Computed values

## cubic gallium(III) phosphide, nitrogen-vacancy pair (N_P–V_P), charge +1, C1 symmetry, local vibrational mode: the 3rd highest of 3
PBEsol at r²SCAN's lattice results
harmonic vibrational frequency (64-site supercell, single k-point): 416 1/cm

## cubic yttrium(III) oxide, aluminum-vacancy pair (Al_Y–V_O), charge +2, C1 symmetry, local vibrational mode: the 3rd highest of 3
r²SCAN results
remark: its lab check passed, but had no case like this; the structure may be metastable in r2SCAN; may lie within the host's longitudinal optical band
harm. freq.: 636 1/cm

## bare GaN(10-10), band of the rock of CH3 bonded to N (the 3rd highest in wavenumber of 3 such; one mode per cell) at the reacting site after the step SiMe3(NMe2) → SiMe3* + NMe2*, cell covering 1.0 square nanometres
PBEsol results
remark: the product may have lower forms
harm. freq.: 1023 1/cm

## β-Si₃N₄(0001) functionalized with OH at 6.0/nm² and NH at 6.0/nm², band of the antisymmetric Si-N stretch of NH bonded to two Si (mixed with the bend of OH bonded to Si; one mode per cell) at the reacting site after the step O-H* + HfCl4 → O-HfCl3* + HCl, cell covering 1.5 square nanometres
HSE06-D3(BJ) results
remark: such values missed their lab check in r2SCAN+rVV10; the product may have lower forms
harm. freq.: 962 1/cm

## α-cristobalite SiO₂(101) surface with 4.9 single silanol groups per nm², band of the Si-O stretch of OH bonded to Si (the higher in wavenumber of 2 such; one mode per cell) at the reacting site after the step O-SiMe3* + ZrCp(NMe2)3 → O-Zr(C5H5)(NMe2)2* + SiMe3(NMe2) (earlier: SiMe3(NMe2) binds at O-H and loses NMe2 as HNMe2), cell covering 1.6 square nanometres
r²SCAN+rVV10 results
remark: such values missed their lab check in r2SCAN+rVV10; the product may have lower forms
harm. freq.: 975 1/cm
harmonic frequency with H replaced by D: 966 1/cm

## BN in F-43m, vacancy of B next to interstitial H, charge -2, C3v symmetry, local vibrational mode: the only one, mainly a stretch of N-H
r²SCAN results
harm. freq.: 2871 1/cm
harmonic frequency with the defect's H replaced by D: 2104 1/cm
harmonic vibrational frequency with one ¹⁴N atom 1.05 Å from the defect's H replaced by ¹⁵N: 2865 1/cm

## amorphous InGaZnO4 with 6.9 OH per nm², band of the Ga-O stretch of O bonded to Ga and Si (mixed with the Si-O stretch of O bonded to Ga and Si; 2 modes per cell) at the reacting site after the step O-H* + O-SiH2(NEt2)* → (O)2SiH2* + HNEt2 (earlier: SiH2(NEt2)2 binds at O-H and loses NEt2 as HNEt2), 1.2 nm² cell
PBEsol results
remark: such values missed their lab check in r2SCAN+rVV10; one small patch, and a learned potential made the glass; the product may have lower forms
intensity-weighted mean harmonic frequency: 529 1/cm

## pristine Rh(111), band of the in-plane vibration of H bonded to three Rh (the higher in wavenumber of 2 such; 5 modes per cell) at the reacting site before the step SiH3* → SiH2* + H* (earlier: SiH4 dissociates at its bond to H), cell covering 1.0 square nanometres
r²SCAN+rVV10 results
remark: such values missed their lab check in r2SCAN+rVV10; two H had left the Si atom beforehand, which the equation doesn't show
intensity-weighted mean harmonic frequency: 761 1/cm
harmonic frequency with H replaced by D: 538 1/cm

## clean 2×1-reconstructed Si(001) surface, band of the wag of BH2 bonded to Si and Sn (one mode per cell) at the reacting site after the step BH3(g) → BH2* + H* (at the two atoms of one dimer (bare Si and bare Sn)), cell covering 2.4 square nanometres
PBEsol results
remark: the product may have lower forms
harm. freq.: 708 1/cm

## pristine Cu(100), band of the antisymmetric N-C stretch of CH3 bonded to N (mixed with the rock of CH3 bonded to N; one mode per cell) at the reacting site after the step SiMe3(NMe2) → SiMe3* + NMe2*, cell covering 1.0 square nanometres
r²SCAN+rVV10 results
remark: such values missed their lab check in r2SCAN+rVV10; the product may have lower forms
harm. freq.: 1132 1/cm

## Si₀.₅Ge₀.₅(100), with OH on each dimer's Si and H on its Ge, on alternate sides of the row, band of the Si-O stretch of OH bonded to Si (mixed with the bend of OH bonded to Si; motion of the slab's own bonds; the higher in wavenumber of 2 such; 2 modes per cell) at the reacting site before the step O-H* + MoO2Cl2 → O-MoO2Cl* + HCl, cell covering 1.2 square nanometres
rev-vdW-DF2 results
remark: one random arrangement of the alloy
intensity-weighted mean harmonic frequency: 854 1/cm

## amorphous Al2O3 with 7.2 OH per nm², band of the bend of OH bonded to two Al (the 3rd highest in wavenumber of 3 such; one mode per cell) at the reacting site before the step O-H* + HfCl4 → O-HfCl3* + HCl, 1.1 nm² cell
PBEsol results
remark: such values missed their lab check in r2SCAN+rVV10; one small patch, and a learned potential made the glass; other bonds also changed, which the equation doesn't show; less sure, as it couples to atoms that were held
harm. freq.: 736 1/cm

## hydroxylated monoclinic HfO₂(-111) slab carrying 2.3 bridging and 2.3 terminal OH groups per square nanometer, band of the bend of OH bonded to two Hf (the 4th highest in wavenumber of 4 such; one mode per cell) at the reacting site after the step O-H* + Si(nPr)Cl3 → O-Si(nPr)Cl2* + HCl, cell covering 1.3 square nanometres
r²SCAN+rVV10 results
remark: such values missed their lab check in r2SCAN+rVV10; the product may have lower forms
harm. freq.: 761 1/cm
harmonic frequency with H replaced by D: 558 1/cm

## 2H-aluminum nitride, yttrium-hydrogen pair (Y_Al–Hᵢ), charge -1, Cs symmetry, local vibrational mode: the 3rd highest of 3
HSE06 at r²SCAN's lattice results
harm. freq.: 1283 1/cm

## diamond-cubic Ge in Fd-3m, Al on Ge's site next to Bi on Ge's site, at the measured lattice, charge 0, C3v symmetry, local vibrational mode: the highest of 2, 2-fold degenerate
RPBE results
harmonic vibrational frequency (64-site supercell, single k-point): 407 1/cm

## bare Mo(110), band of the antisymmetric deformation of CH3 bonded to N (the lower in wavenumber of 2 such; 2 modes per cell) at the reacting site after the step SiMe3(NMe2) → SiMe3* + NMe2*, 1.1 nm² cell
PBEsol results
remark: such values missed their lab check in r2SCAN+rVV10; the product may have lower forms
intensity-weighted mean harmonic frequency: 1302 1/cm

## hexagonal La₂O₃(0001) hydroxylated to 10.0 OH groups per nm², band of the O-H stretch of weakly hydrogen-bonded OH bonded to three La (the higher in wavenumber of 2 such; one mode per cell), cell covering 1.2 square nanometres
rev-vdW-DF2 results
remark: such values missed their lab check in r2SCAN+rVV10; one of several forms of this termination
harm. freq.: 3651 1/cm

## pristine Ir(111), gain peak (mostly the C-C stretch of CH3 bonded to C) in the infrared difference spectrum (after less before, reacting groups only, field normal to the surface, 20 cm-1 line width) of the step Pt(MeCp)Me3 → Pt(MeCp)Me2* + Me*, cell covering 1.0 square nanometres
r²SCAN+rVV10 results
remark: such values missed their lab check in r2SCAN+rVV10; other bonds also changed, which the equation doesn't show; the product may have lower forms
harm. freq.: 1471 1/cm

## zincite (zinc(II) oxide), copper-sulfur pair (Cu_Zn–S_O), charge +2, C1 symmetry, local vibrational mode: the 2nd highest of 3 found about its light atoms, in a phonon gap
HSE06 at r²SCAN's lattice results
remark: its lab check passed, but had no case like this
harm. freq.: 300 1/cm